Calculated properties

Within r2SCAN+rVV10, an inhibitor layer of acetylacetone (enol) (bound by Hacac + OH* → C5H7O2* + H2O) on amorphous HfO2 with 6.7 OH per nm² (1.19 nm² cell, 0.8 molecules per nm²) (remark: one patch of a glass that a learned potential made) is found to have a mean length of the O-Hf bonds to the surface of 2.20 Å, a mean Bader charge of a molecule's largest adsorbed fragment of -0.72 e and a change in the cell's dipole moment from the uninhibited surface (positive if its positive end points outward) of 0.67 e Å.